Calculated properties

According to r2SCAN+rVV10, SI2O6 (C2/c) has a crystallographic density D_x of 4.44 g/cm3, a signed distance to the hull of all other phases (positive above) of -23 meV/atom and a cohesion energy of 3.28 eV per atom.
According to optB86b-vdW, Rh3Te4 (C2/m) has a formation enthalpy of -0.35 eV per atom.
According to PBE, Dy3Re2B10 (P2/m) has a crystallographic density D_x of 9.93 g/cm3, a signed distance to the hull of all other phases (positive above) of 79 meV/atom and a N(E_F) of 0.19 per eV per atom.
At the r²SCAN level, Li2BaTiO4 (I-42m) shows a formation enthalpy of -2.87 eV per atom.
According to PBE, RbEu2F5 (I4/mcm) has a crystallographic density D_x of 5.19 g/cm3, a signed distance to the hull of all other phases (positive above) of 80 meV/atom, a cohesion energy of 4.71 eV per atom and a N(E_F) of 0.07 per eV per atom.
According to r2SCAN+U+rVV10, MnNbBr4 (P6_3mc) has a volume of 28.6 Å^3/atom.
At the r2SCANh level, Ba2LaBiO6 (C2/m) shows a net spin moment of 0.00 μ_B/atom.
At the r²SCAN level, Fe3PtN (Pm-3m) shows a largest local moment of 2.66 μB, a magnetization of 1.79 T, a magnitude of the spin polarization at the Fermi level of 71 % and an energy of the lowest non-ferromagnetic order relative to the ferromagnetic state of 94 meV per magnetic atom. Experiment gives it a saturation moment per atom of 1.55 μB.
According to r²SCAN, Mg5Ag (P6_322) has a formation enthalpy of -0.05 eV per atom.
According to r2SCAN+rVV10, TlSbTeSe (R3m) has a volume of 30.8 Å^3/atom.
According to r²SCAN, Sr2Hg2Te3F2 (I-4m2) has a crystallographic density D_x of 6.63 g/cm3, a signed distance to the hull of all other phases (positive above) of 35 meV/atom and a cohesion energy of 3.37 eV per atom.
According to r²SCAN, PuB2 (P6/mmm) has a largest local moment of 4.21 μB, a magnetization of 0.00 T, a magnitude of the spin polarization at the Fermi level of 0.0 % and an energy of the lowest non-ferromagnetic order relative to the ferromagnetic state of -122 meV per magnetic atom.